Computed values

Task: estimate the DFT (r2SCAN) result for matlockite-type BiOBr.
Answer: ion-clamped dielectric constant (r²SCAN) 5.93

Q: What does DFT (r2SCAN) give for wulfenite (PbMoO4) (I41/a)?
A: The ion-clamped dielectric constant (r²SCAN) is 4.91.